Q: What does HSE06 give for interstitial H in MgO (space group Fm-3m) (net spin 0 μB at charge +1 and 1 μB at charge 0) (remark: one charge is never the lowest (negative U); such values missed their lab check)?
A: The Franck–Condon shift dFC in charge state +1, from the geometry of charge state 0 is 3.93 eV.

Q: What does TASK on r2SCAN geometries give for InGaZnO₄ (R3m) containing 3.1×10²¹ cm⁻³ of Sb_Ga defects (25% of Ga sites) (crystal with Ga and Zn in separate layers, periodic array of neutral dopants, at the undoped r2SCAN lattice, site symmetry m, no spin-orbit coupling) (remark: not checked against measurements; other states lie between the host-like edges)?
A: The calculated doping-induced band gap change between the host-like band edges is 0.847 eV.

Task: estimate the r2SCAN+rVV10//rev-vdW-DF2 result for the reaction N2H4* → NH2NH* + H* on Rh(211) precovered with 1.7 acac per nm² (1.78 nm² cell, acac: acetylacetonate) (remark: the same calculation in rev-vdW-DF2 missed its lab check on clean surfaces' barriers; any barrier to entering the layer is left out; the slab's lower magnetic state isn't used).
Answer: TS energy vs. gas-phase reactant -1.15 eV

Task: estimate the rev-vdW-DF2 result for the reaction Al(CH3)3* → Al(CH3)2* + CH3* on Al-terminated γ-TiAl(110) precovered with 6.6 I per nm² (1.37 nm² cell) (remark: this method missed its lab check on clean surfaces' barriers; the surface itself rearranges; the saddle has no imaginary mode on a rigid slab; the layer rearranges into a higher form than its reference, and a lower one may exist; may include a further rebuilding of the surface; getting through the layer probably has a higher barrier).
Answer: ETS − EIS, with the adsorbed reactant as initial state 1.71 eV